Relaxed structures from a DFT study of Ge on Al's site at the perfect basal screw dislocation in AlN (P63mc)

They can include metastable forms and reference structures, such as a clean host or a free molecule. Learned potentials proposed many of the starting structures, and made any amorphous part.

The defect in the dipole's cell (Al287GeN288, charge +1), relaxed in r2SCAN:
576
Lattice="16.2484 -14.9327 1.5532 16.1962 14.9327 -1.5536 0 0 12.4276" pbc="T T T"
N 22.722 7.161 -0.652
Al 10.136 7.762 -0.598
Al 20.935 7.781 -0.478
N 20.94 9.668 -0.457
Al 11.939 10.241 -0.452
N 20.932 4.681 -0.36
Al 11.946 5.281 -0.384
N 11.934 7.177 -0.438
N 17.333 7.178 -0.366
Al 15.535 7.768 -0.36
N 15.54 9.661 -0.362
Al 17.332 10.257 -0.357
N 15.544 4.684 -0.277
Al 17.327 5.289 -0.288
N 17.329 12.151 -0.289
Al 15.536 12.739 -0.265
N 11.93 2.19 -0.16
Ge 20.908 2.797 -0.201
N 17.32 2.193 -0.111
Al 15.522 2.788 -0.126
N 15.557 -0.299 0.123
Al 17.338 0.29 0.101
N 20.944 -0.311 0.195
Al 11.957 0.288 0.161
N 3.776 2.204 0.182
Al 29.065 2.791 0.174
N 17.35 -2.783 0.292
Al 15.554 -2.199 0.268
Al 22.715 0.272 0.296
N 25.377 2.182 0.303
N 11.961 -2.8 0.36
Al 20.954 -2.22 0.386
N 10.199 -0.309 0.353
Al 10.175 -2.193 0.504
Al 7.444 2.792 0.518
N 10.161 -5.273 0.625
Al 22.762 -4.678 0.624
N 22.749 -2.772 0.594
N 7.443 4.688 0.581
Al 25.454 5.271 0.605
N 26.39 -5.271 0.93
Al 6.538 -4.666 0.932
N 9.219 7.174 0.94
Al 23.644 7.767 0.877
N 6.524 -2.771 0.961
Al 26.404 -2.198 1.05
N 23.659 4.674 0.979
Al 9.228 5.273 0.953
Al 23.679 2.783 1.081
N 20.029 7.18 1.089
Al 12.841 7.764 1.123
N 12.846 9.656 1.109
Al 20.029 10.26 1.115
N 28.188 -2.799 1.196
Al 4.734 -2.193 1.172
N 26.42 -0.309 1.198
N 9.18 2.188 1.237
N 12.852 4.685 1.196
Al 20.01 5.305 1.211
N 14.638 7.174 1.195
Al 18.229 7.776 1.179
N 18.236 9.665 1.187
Al 14.638 10.249 1.192
Al 6.482 0.329 1.304
N 18.235 4.691 1.273
Al 14.64 5.28 1.261
N 14.638 12.144 1.272
Al 18.23 12.743 1.273
N 4.721 -0.298 1.372
N 31.782 -0.296 1.433
Al 28.185 0.284 1.391
N 14.629 2.192 1.444
N 20.002 2.201 1.372
Al 12.838 2.791 1.38
Al 18.19 2.803 1.418
Al 1.123 0.303 1.458
N 14.653 -12.738 1.666
Al 18.244 -12.133 1.696
N 12.873 -0.304 1.731
N 18.251 -0.295 1.68
Al 14.649 0.291 1.659
Al 20.033 0.268 1.704
N 28.146 2.187 1.71
N 18.258 -10.234 1.839
N 14.657 -2.79 1.838
Al 18.249 -2.204 1.839
Al 4.684 2.81 1.778
N 12.874 -10.248 1.913
Al 14.667 -9.653 1.85
Al 20.05 -9.639 1.927
N 14.656 -7.757 1.914
Al 18.254 -7.164 1.93
N 18.257 -5.266 1.921
Al 14.657 -4.686 1.917
N 20.044 -2.785 1.94
Al 12.864 -2.2 1.885
Al 9.223 0.276 1.899
N 6.439 2.18 1.938
Al 26.379 2.793 1.878
N 20.05 -7.744 2.016
Al 12.863 -7.169 1.986
N 12.864 -5.277 2
Al 20.052 -4.686 1.997
N 23.72 -0.301 1.96
N 9.237 -2.779 2.103
N 26.378 4.677 2.109
Al 6.508 5.272 2.124
N 9.237 -7.765 2.169
Al 23.673 -7.17 2.235
N 23.68 -5.264 2.202
Al 9.248 -4.677 2.194
Al 23.683 -2.203 2.164
N 7.453 -5.268 2.459
Al 25.476 -4.683 2.469
Al 7.456 -2.185 2.503
Al 22.732 5.274 2.546
N 22.727 7.168 2.454
Al 10.136 7.761 2.509
N 25.464 -2.78 2.559
N 10.16 4.684 2.554
Al 20.937 7.773 2.631
N 20.939 9.665 2.649
N 3.825 -2.781 2.725
N 7.503 -0.291 2.711
N 22.657 2.168 2.735
N 20.932 4.696 2.738
Al 11.946 5.281 2.723
N 11.934 7.177 2.669
N 17.334 7.178 2.74
Al 15.536 7.768 2.748
N 15.54 9.661 2.745
Al 11.94 10.24 2.656
Al 29.094 -2.201 2.777
Al 25.452 0.265 2.762
Al 10.154 2.798 2.779
N 15.543 4.685 2.83
Al 17.327 5.287 2.824
Al 17.332 10.257 2.75
N 17.329 12.15 2.818
Al 15.536 12.739 2.842
N 29.097 -0.304 2.929
N 11.93 2.19 2.947
Al 20.918 2.809 2.915
N 2.028 -0.293 2.986
Al 3.809 0.314 2.974
Al 30.878 0.294 3.004
N 17.324 2.194 2.992
Al 15.526 2.788 2.981
N 17.344 -12.732 3.225
Al 15.557 -12.141 3.237
N 15.558 -0.299 3.229
Al 17.34 0.292 3.21
N 20.945 -0.307 3.297
Al 11.957 0.288 3.268
N 3.776 2.204 3.289
Al 29.063 2.79 3.28
N 15.565 -10.244 3.388
Al 17.356 -9.647 3.4
N 17.35 -2.784 3.399
Al 15.555 -2.199 3.375
Al 22.71 0.309 3.38
N 25.395 2.182 3.413
N 20.959 -10.224 3.48
Al 11.972 -9.652 3.494
N 11.952 -7.758 3.546
N 17.353 -7.751 3.475
Al 15.558 -7.167 3.469
N 15.559 -5.272 3.471
Al 17.352 -4.683 3.467
N 11.961 -2.8 3.466
Al 20.956 -2.212 3.495
N 10.199 -0.309 3.46
Al 20.961 -7.167 3.587
N 20.966 -5.266 3.566
Al 11.959 -4.691 3.561
Al 10.175 -2.193 3.611
Al 7.444 2.792 3.625
Al 10.158 -7.17 3.708
N 10.161 -5.274 3.732
Al 22.761 -4.68 3.732
N 22.747 -2.777 3.703
N 7.443 4.688 3.688
Al 25.451 5.272 3.711
N 22.756 -7.759 3.763
N 26.39 -5.272 4.038
Al 6.537 -4.669 4.039
N 9.219 7.173 4.047
Al 23.645 7.766 3.983
N 6.524 -2.773 4.067
N 23.662 4.678 4.084
Al 9.228 5.272 4.06
Al 26.405 -2.2 4.158
Al 23.67 2.783 4.155
N 20.027 7.181 4.199
Al 12.842 7.763 4.23
N 12.846 9.655 4.216
Al 20.029 10.256 4.221
N 28.19 -2.8 4.303
Al 4.734 -2.195 4.279
N 26.424 -0.311 4.306
N 9.18 2.188 4.344
N 12.852 4.685 4.303
Al 20.022 5.293 4.298
N 14.638 7.174 4.302
Al 18.231 7.773 4.287
N 18.235 9.664 4.295
Al 14.638 10.249 4.299
Al 6.482 0.328 4.411
N 18.235 4.691 4.38
Al 14.641 5.279 4.368
N 14.639 12.143 4.379
Al 18.23 12.742 4.38
N 4.721 -0.299 4.479
N 31.782 -0.296 4.539
Al 28.186 0.285 4.499
N 19.996 2.192 4.481
Al 12.84 2.791 4.487
Al 18.214 2.795 4.526
Al 1.123 0.303 4.565
N 14.63 2.192 4.55
N 14.652 -12.738 4.772
Al 18.244 -12.133 4.803
N 12.873 -0.304 4.837
N 18.249 -0.3 4.786
Al 14.65 0.291 4.765
Al 20.028 0.297 4.802
N 28.15 2.187 4.819
N 18.258 -10.234 4.946
N 14.657 -2.79 4.944
Al 18.251 -2.202 4.945
Al 4.684 2.81 4.885
N 12.873 -10.248 5.019
Al 14.666 -9.653 4.957
Al 20.05 -9.64 5.034
N 14.656 -7.757 5.021
Al 18.254 -7.164 5.037
N 18.257 -5.267 5.028
Al 14.657 -4.686 5.024
N 20.044 -2.787 5.046
Al 12.864 -2.2 4.992
Al 9.223 0.275 5.006
N 6.439 2.18 5.045
Al 26.38 2.795 4.983
N 20.05 -7.745 5.123
Al 12.862 -7.169 5.093
N 12.864 -5.277 5.107
Al 20.053 -4.686 5.103
N 23.725 -0.299 5.06
N 9.237 -2.779 5.21
N 26.379 4.679 5.215
Al 6.508 5.272 5.231
N 9.239 -7.764 5.276
Al 23.673 -7.171 5.342
N 23.681 -5.266 5.309
Al 9.248 -4.678 5.301
Al 23.682 -2.199 5.268
N 7.453 -5.268 5.567
Al 25.476 -4.684 5.576
Al 7.456 -2.186 5.609
Al 22.73 5.27 5.649
N 22.728 7.166 5.561
Al 10.137 7.761 5.616
N 25.464 -2.781 5.666
N 10.16 4.684 5.661
Al 20.936 7.77 5.736
N 3.825 -2.783 5.832
N 7.503 -0.292 5.818
N 22.657 2.167 5.838
N 20.933 4.696 5.846
Al 11.946 5.281 5.83
N 11.934 7.177 5.776
N 17.333 7.177 5.848
N 20.939 9.664 5.757
Al 11.94 10.239 5.762
Al 29.095 -2.201 5.884
Al 25.452 0.266 5.865
Al 10.154 2.797 5.886
N 15.543 4.685 5.937
Al 17.331 5.284 5.926
Al 15.536 7.767 5.855
N 15.54 9.66 5.852
Al 17.332 10.255 5.857
N 17.329 12.15 5.925
Al 15.537 12.739 5.949
N 29.099 -0.305 6.036
Al 20.906 2.799 5.997
N 2.028 -0.294 6.093
Al 3.809 0.313 6.082
Al 30.878 0.294 6.111
N 11.931 2.189 6.054
N 17.321 2.193 6.101
Al 15.529 2.788 6.087
N 17.344 -12.733 6.332
Al 15.557 -12.141 6.344
N 15.558 -0.3 6.336
Al 17.34 0.293 6.313
N 20.945 -0.307 6.401
Al 11.957 0.288 6.375
N 3.776 2.203 6.396
Al 29.065 2.791 6.387
N 15.564 -10.244 6.494
Al 17.356 -9.647 6.507
N 17.35 -2.786 6.505
Al 15.555 -2.199 6.481
Al 22.708 0.312 6.473
N 25.401 2.183 6.524
N 20.959 -10.225 6.587
Al 11.972 -9.652 6.6
N 17.353 -7.751 6.582
Al 15.558 -7.167 6.575
N 15.559 -5.272 6.578
Al 17.352 -4.684 6.572
N 11.961 -2.8 6.573
Al 20.956 -2.209 6.597
N 10.2 -0.309 6.567
N 11.953 -7.757 6.654
Al 20.961 -7.167 6.694
N 20.966 -5.267 6.673
Al 11.959 -4.691 6.668
Al 10.175 -2.194 6.718
Al 7.444 2.791 6.732
Al 10.159 -7.169 6.814
N 10.161 -5.273 6.839
Al 22.761 -4.679 6.838
N 22.748 -2.776 6.809
N 7.443 4.688 6.795
Al 25.452 5.273 6.816
N 22.756 -7.76 6.87
N 26.391 -5.272 7.145
Al 6.537 -4.67 7.146
Al 23.645 7.766 7.087
N 6.524 -2.773 7.175
Al 23.676 2.785 7.242
N 23.664 4.678 7.191
Al 9.228 5.273 7.167
N 9.219 7.173 7.154
Al 26.405 -2.201 7.263
N 20.027 7.18 7.309
Al 12.842 7.763 7.337
N 12.846 9.655 7.323
Al 20.029 10.256 7.328
N 28.19 -2.8 7.41
Al 4.734 -2.196 7.386
N 26.426 -0.312 7.41
N 12.853 4.685 7.411
Al 20.023 5.291 7.395
N 14.638 7.173 7.409
Al 18.231 7.772 7.393
N 18.235 9.664 7.402
Al 14.638 10.248 7.406
Al 6.482 0.328 7.518
N 9.18 2.188 7.451
N 18.236 4.69 7.488
Al 14.641 5.278 7.474
N 14.638 12.143 7.486
Al 18.23 12.742 7.487
N 4.721 -0.3 7.586
N 31.782 -0.296 7.647
Al 28.187 0.285 7.605
N 19.998 2.191 7.601
Al 12.84 2.79 7.593
Al 18.215 2.793 7.629
Al 1.123 0.302 7.672
N 14.631 2.191 7.658
N 14.654 -12.738 7.88
Al 18.244 -12.133 7.91
N 12.873 -0.304 7.944
N 18.249 -0.301 7.892
Al 14.649 0.29 7.871
Al 20.028 0.294 7.903
N 28.152 2.187 7.926
Al 18.251 -2.203 8.049
Al 4.684 2.81 7.992
N 12.874 -10.248 8.126
N 18.258 -10.234 8.053
Al 14.666 -9.653 8.063
Al 20.05 -9.639 8.141
N 14.657 -7.757 8.128
Al 18.254 -7.164 8.144
N 18.257 -5.267 8.135
Al 14.657 -4.686 8.13
N 14.657 -2.79 8.051
Al 12.864 -2.201 8.098
Al 9.223 0.275 8.113
Al 26.384 2.796 8.087
N 20.05 -7.745 8.23
Al 12.863 -7.169 8.2
N 12.864 -5.277 8.214
Al 20.053 -4.686 8.208
N 20.045 -2.786 8.151
N 23.726 -0.298 8.169
N 6.438 2.179 8.152
N 9.237 -2.779 8.316
N 26.38 4.68 8.322
Al 6.508 5.273 8.337
N 9.24 -7.763 8.383
Al 23.673 -7.17 8.448
N 23.681 -5.265 8.416
Al 9.248 -4.678 8.408
Al 23.684 -2.198 8.372
N 7.454 -5.268 8.675
Al 25.476 -4.683 8.682
Al 7.456 -2.186 8.716
N 22.728 7.167 8.668
Al 10.136 7.762 8.723
N 25.464 -2.78 8.772
N 10.16 4.684 8.768
Al 22.735 5.274 8.751
Al 20.937 7.771 8.841
N 3.825 -2.784 8.939
N 7.503 -0.292 8.925
Al 11.946 5.281 8.936
N 11.934 7.177 8.883
N 20.939 9.664 8.865
Al 11.94 10.24 8.869
Al 29.095 -2.201 8.991
Al 25.454 0.265 8.966
N 22.662 2.166 8.954
Al 10.154 2.797 8.992
N 15.545 4.683 9.045
N 20.936 4.696 8.956
Al 17.329 5.284 9.029
N 17.334 7.176 8.957
Al 15.536 7.767 8.962
N 15.541 9.66 8.959
Al 17.332 10.256 8.963
N 17.329 12.15 9.032
N 29.098 -0.305 9.144
Al 20.923 2.807 9.083
Al 15.536 12.739 9.056
N 2.028 -0.294 9.2
Al 3.809 0.313 9.188
Al 30.878 0.294 9.218
N 11.93 2.189 9.161
N 17.327 2.19 9.211
Al 15.529 2.786 9.193
N 17.344 -12.733 9.439
N 15.557 -0.3 9.443
Al 17.339 0.288 9.417
Al 15.557 -12.141 9.451
N 20.942 -0.305 9.509
Al 11.957 0.288 9.482
N 3.776 2.203 9.503
Al 29.065 2.79 9.495
N 15.565 -10.244 9.602
Al 17.356 -9.647 9.614
N 17.349 -2.785 9.611
Al 15.554 -2.2 9.588
Al 22.71 0.308 9.581
N 25.408 2.184 9.629
N 20.959 -10.224 9.694
Al 11.973 -9.651 9.707
N 17.353 -7.751 9.689
Al 15.558 -7.167 9.682
N 15.559 -5.272 9.685
Al 17.352 -4.684 9.679
N 11.961 -2.8 9.68
Al 20.957 -2.213 9.701
N 10.199 -0.309 9.674
N 11.954 -7.757 9.761
Al 20.962 -7.166 9.8
N 20.967 -5.264 9.779
Al 11.959 -4.691 9.774
Al 10.175 -2.194 9.825
Al 7.444 2.792 9.839
Al 10.159 -7.168 9.92
N 10.161 -5.273 9.946
Al 22.762 -4.677 9.944
N 22.749 -2.772 9.915
N 7.443 4.688 9.902
Al 25.459 5.276 9.922
N 22.756 -7.759 9.977
Al 23.646 7.767 10.193
N 26.39 -5.271 10.252
Al 6.537 -4.67 10.253
N 6.524 -2.773 10.282
Al 23.702 2.794 10.327
N 23.666 4.679 10.297
Al 9.228 5.273 10.274
N 9.219 7.174 10.261
Al 26.405 -2.2 10.369
N 20.029 7.177 10.419
Al 12.841 7.764 10.444
N 12.846 9.656 10.43
Al 20.029 10.26 10.434
N 28.189 -2.8 10.516
Al 4.734 -2.194 10.492
N 26.421 -0.311 10.517
N 12.852 4.685 10.517
Al 20.013 5.299 10.486
N 14.638 7.174 10.516
Al 18.229 7.775 10.5
N 18.236 9.664 10.509
Al 14.638 10.249 10.513
Al 6.482 0.328 10.624
N 9.18 2.188 10.558
N 18.239 4.687 10.597
Al 14.641 5.279 10.581
N 14.638 12.144 10.593
Al 18.23 12.743 10.593
N 4.722 -0.299 10.693
Al 28.185 0.284 10.712
N 20.006 2.189 10.726
Al 12.839 2.791 10.7
Al 18.192 2.797 10.742
N 31.782 -0.296 10.754
Al 1.123 0.303 10.779
N 14.63 2.191 10.764
N 14.654 -12.738 10.987
Al 18.244 -12.133 11.017
N 18.247 -0.3 11
Al 14.649 0.29 10.978
Al 20.03 0.256 11.021
N 28.15 2.186 11.035
N 12.873 -0.304 11.052
Al 4.684 2.81 11.098
N 12.873 -10.248 11.234
N 18.258 -10.234 11.16
Al 14.667 -9.653 11.171
Al 20.05 -9.639 11.248
N 14.657 -7.757 11.235
N 18.257 -5.265 11.242
Al 14.657 -4.686 11.237
N 14.658 -2.79 11.158
Al 12.864 -2.2 11.206
Al 18.247 -2.206 11.157
Al 9.223 0.276 11.22
Al 26.382 2.795 11.2
N 20.05 -7.743 11.337
Al 12.863 -7.169 11.307
Al 18.254 -7.163 11.251
N 12.864 -5.277 11.321
Al 20.053 -4.686 11.315
N 20.044 -2.783 11.257
N 23.718 -0.287 11.284
N 6.438 2.18 11.259
N 9.237 -2.779 11.424
N 26.379 4.678 11.43
Al 6.508 5.273 11.444
N 9.24 -7.763 11.491
N 23.68 -5.264 11.523
Al 9.249 -4.677 11.515
Al 23.683 -2.196 11.479
Al 23.673 -7.17 11.555
N 7.453 -5.268 11.783
Al 25.476 -4.682 11.789
Al 7.456 -2.185 11.823
N 25.463 -2.778 11.879
N 10.16 4.684 11.875
Al 22.758 5.277 11.862
N 3.825 -2.781 12.046
N 7.503 -0.291 12.031
Al 29.094 -2.201 12.098
Al 25.451 0.265 12.076
N 22.639 2.163 12.09
Al 10.154 2.798 12.1
N 2.028 -0.293 12.307
N 29.097 -0.305 12.25
Al 3.809 0.314 12.295
Al 30.877 0.294 12.325
N 17.344 -12.732 12.546
Al 15.557 -12.141 12.558
N 15.565 -10.243 12.709
Al 17.357 -9.647 12.721
N 20.959 -10.224 12.801
Al 11.973 -9.651 12.815
N 17.353 -7.75 12.796
Al 15.558 -7.167 12.789
N 15.559 -5.271 12.792
Al 17.352 -4.683 12.787
N 11.953 -7.757 12.868
Al 20.961 -7.165 12.908
N 20.966 -5.263 12.887
Al 11.959 -4.691 12.882
Al 10.159 -7.169 13.029
N 22.756 -7.758 13.084
